crystal, space group, case, functional, result
NbSiC2(11-20) slab, No. 160, film thickness 9.6 Å, PBE, density of states within about 0.2 eV of the Fermi level 0.327 states/eV per atom
CaMn2Ge2(100) slab, No. 139, film thickness 7.9 Å, PBEsol, density of states within about 0.2 eV of the Fermi level 0.587 states/eV per atom; spin polarisation near the Fermi level -29.36 %; largest spin moment on one atom 2.812 μB